{"formula": "SrCeO3", "sg": "Pnma, No. 62", "xc": "HSE06", "calculated band gap [eV]": 4.22}
{"formula": "TiTaZn2", "sg": "P4/mmm, No. 123", "xc": "r2SCAN", "states at Fermi level with spin-orbit coupling [per eV per atom]": 0.42, "cohesive energy with spin-orbit coupling [eV/atom]": 3.93}
{"formula": "CaRu3O12", "sg": "R3c", "xc": "r2SCAN", "magnetic moment [μB/atom]": 0.12}
{"formula": "ScFeRh4Al2", "sg": "P4/mmm, No. 123", "xc": "r2SCAN", "electrons per atom (filled shells, Al 3p)": 2.2, "band centre from the Fermi level (filled shells, Al 3p) [eV]": -3.86}